Calculated properties

TiO2 (P4_2/mnm, No. 136) (fixed VO2 cell) was studied in PET-OMAD-S (machine-learned potential), where its lowest zone-center optical phonon frequency (negative if imaginary) equals 99.21 cm-1. Pb2TiSnO6 (Pmm2) was studied in MACE-MPA-0 (machine-learned potential), where its lowest zone-center optical phonon frequency (negative if imaginary) equals -41.35 cm-1.